Calculated properties

MACE-MPA-0 (machine-learned potential) run on UAl3 in Pm-3m, Sn substituting for Al, 1 in 24 (remark: not the ground state) finished: ΔE_sub = 0.00 eV
MEAM (force field) run on NiCo4 in No. 87 finished: bulk modulus = 200 GPa